La2NiAgSn2 (space group P3m1) by r2SCAN meta-GGA → net spin moment 0.00 μB/atom
ZnS (space group P42/mnm) by HSE06 hybrid DFT → heat of formation -0.93 eV/atom; vs measured: ZnS (sphalerite, F-43m): formation enthalpy -202.92 kJ/mol (298.15 K)
Zn3PI3 (space group Pm) by r2SCAN+rVV10 → lowest optical phonon frequency at Γ 39 cm^-1, highest phonon frequency at Γ with the non-analytical term correction 399 cm^-1, mean polar phonon frequency 88 cm^-1
Ge2TeSe (space group R3m) by r2SCAN+rVV10 → crystal density 5.61 g cm⁻³, cohesive energy of the solid 3.47 eV/atom
LiCu2VS4 (space group P-42m) by r2SCAN meta-GGA → crystal density 3.05 g cm⁻³, cohesive energy of the solid 4.14 eV/atom
thoreaulite (SnTa2O6) by r2SCAN meta-GGA (remark: without LO-TO splitting) → highest Γ-point phonon frequency 918 cm^-1
Ca6 Ga5 Zn3 (space group Pmm2, orthorhombic) by r2SCAN+rVV10 → V/N 23.4 Å³/atom
Bi4 Sn1 Te7 (space group P-3m1, trigonal) by HSE06 hybrid DFT → calculated bandgap energy 0.81 eV
B1 C2 Zr2 (space group I4/mmm, tetragonal) by r2SCAN meta-GGA → V/N 12.0 Å³/atom
KPdH4 (space group Cmmm) by r2SCAN+rVV10, from the Fermi surface → mean intraband plasma frequency 2.07 eV
As1 Cd3 I3 (space group Pmm2, orthorhombic) by r2SCAN+rVV10 → crystal density 5.17 g cm⁻³, decomposition energy (negative if stable) 15 meV per atom, cohesive energy of the solid 2.13 eV/atom
rutile NbO2 by r2SCAN meta-GGA → net spin moment 0.00 μB/atom
Br1 I1 Tl2 (space group Pmma, orthorhombic) by HSE06 hybrid DFT → calculated bandgap energy 2.37 eV
Ca4 In1 P6 Rh6 (space group Im-3m, cubic) by PBEsol, quasi-harmonic to first order → average linear thermal expansion coefficient at 300 K (PBEsol) 11.8 ppm/K, average linear thermal expansion coefficient from 300 to 1000 K calculated with PBEsol 12.7 ppm/K, average Grüneisen parameter at 300 K (PBEsol) 1.66, isochoric thermal pressure coefficient at 300 K calculated with the PBEsol functional 3.77 MPa/K
Mn4 S1 Se3 (space group Pm-3m, cubic) by r2SCAN+rVV10 → crystal density 5.33 g cm⁻³, decomposition energy (negative if stable) 40 meV per atom, cohesive energy of the solid 4.06 eV/atom
Hf1 O4 Sn1 (space group Cmmm, orthorhombic) by HSE06 hybrid DFT → V/N 12.3 Å³/atom
Cd2 O7 Rb2 Si2 (space group P-31m, trigonal) by r2SCAN meta-GGA → largest principal effective mass of holes 8.62 m_0, splitting between the top two valence bands at the VBM 0.44 eV, smallest vertical gap to the next band up among states near the conduction band edge 3.77 eV, minimum energy spacing between the highest and second-highest valence bands near the band edge 0.26 eV, absolute CBM offset between spin channels 0.00 eV, abs(Ev↑ − Ev↓) 0.00 eV
Bi1 Cr3 S6 (space group C2/m, monoclinic) by r2SCAN+rVV10 → heat of formation -0.88 eV/atom
trigonal LiNbO3 by HSE06 hybrid DFT → calculated minimum direct band gap 5.16 eV, crystal density 4.66 g cm⁻³, decomposition energy (negative if stable) -27 meV per atom; vs measured: smallest direct gap 4.3 eV (single crystal, 298 K, direct transition), density 4.64 g/cm³ (298 K)
O6 Si1 Sr1 Te1 (space group P312, trigonal) by r2SCAN meta-GGA → net spin moment 0.00 μB/atom
Cl10 Pt1 Sc6 (space group P-1, triclinic) by r2SCAN+rVV10 → calculated Kane energy EP of the lowest direct interband transition 0.29 eV
D024 HfPt3 (space group P63/mmc) by r2SCAN meta-GGA → crystal density 19.71 g cm⁻³, decomposition energy (negative if stable) -148 meV per atom, cohesive energy of the solid 7.00 eV/atom, electronic density of states at the Fermi level N(EF) 0.09 per eV per atom
Al1 Mg1 Rh2 (space group Fm-3m, cubic) by r2SCAN meta-GGA → crystal density 7.75 g cm⁻³, decomposition energy (negative if stable) -13 meV per atom, cohesive energy of the solid 4.94 eV/atom, electronic density of states at the Fermi level N(EF) 0.27 per eV per atom
Ag2 Cs1 P1 S4 (space group C2/c, monoclinic) by r2SCAN+rVV10 → highest value of the Brillouin figure n⁷p²/(ρv) 1977.8 10⁻⁹ m² s/kg, mean refractive index change per unit pressure 76.94 10⁻³ per GPa, stress-optical constant C_max 83.58 per TPa, maximum acousto-optic figure of merit M2 for longitudinal waves 528.4 10⁻¹⁵ s³/kg
Ca2 Hg1 Mg2 (space group I4/mmm, tetragonal) by r2SCAN, for the best-conducting or the mean polarisation → lowest plasmon energy ħω_p (highest-conductivity or averaged polarization) 8.56 eV
Al1 Au1 Ti1 (space group P6_3/mmc, hexagonal) by r2SCAN meta-GGA → rms Fermi velocity 3.02 10⁵ m/s
CHPO (space group Pmn2_1, orthorhombic) by r2SCAN meta-GGA → crystal density 2.70 g cm⁻³, decomposition energy (negative if stable) 142 meV per atom, cohesive energy of the solid 4.73 eV/atom
B2 PtAl (space group Pm-3m) by r2SCAN+rVV10 → crystal density 12.89 g cm⁻³, decomposition energy (negative if stable) 124 meV per atom, cohesive energy of the solid 5.88 eV/atom, electronic density of states at the Fermi level N(EF) 0.31 per eV per atom; vs measured: PtAl (P213): density 12.8 g/cm³ (X-ray)
Hf1 O6 Rb2 Sb2 (space group R-3m, rhombohedral) by HSE06 hybrid DFT → net spin moment 0.00 μB/atom
Fe1 Ga5 Sc1 (space group P4/mmm, tetragonal) by r2SCAN meta-GGA → maximum atomic magnetic moment μ_max 1.98 μB, magnetization 0.00 T, magnitude of the spin polarisation P at the Fermi energy 0.0 %, energy of the lowest non-ferromagnetic order relative to the ferromagnetic state -202 meV per magnetic atom
Cu2 Se8 Sn3 Tl2 (space group C2/m, monoclinic) by r2SCAN meta-GGA → heat of formation -0.40 eV/atom
3R-ZrCl2 by r2SCAN meta-GGA → splitting between the top two valence bands at the VBM 3.00 eV, smallest vertical gap to the next band up among states near the conduction band edge 0.55 eV, minimum energy spacing between the highest and second-highest valence bands near the band edge 3.00 eV, r2SCAN mean effective mass m* of the heavier carrier type 0.84 m_0, r2SCAN-calculated electron vs. hole anisotropy contrast 8.7